DFT results

With r2SCAN ΔSCF on r2SCAN+rVV10 geometries, we obtain for a surface N atom (bonded to 2 H and 2 Si; donating 2 H bonds to O; 1.3 Å below the adsorbate-free surface's top heavy atom) beside intact adsorbed ZrCl4 on (0001) face of beta-Si3N4 bearing 6.0 OH and 6.0 NH species per square nanometre (coverage = 0.67/nm2) (remark: its lab check passed, but had no case like this; the surface is metastable, as it has a lower form; a bond of the surface opens) a BE(N 1s) relative to E_vac of the surface prior to adsorption (single-line experimental calibration) of 405.85 eV, a N 1s BE shift from the substrate signal of 3.02 eV, a N 1s BE shift from the substrate line (initial-state part only) of 2.39 eV and a N 1s core-level shift from the substrate line (final-state part only) of 0.63 eV.